DFT results

## NiNbF8 [R3]
r2SCAN+U+rVV10 results
remark: the magnetic order is undecided
total magnetic moment per atom: 0.17 μB/atom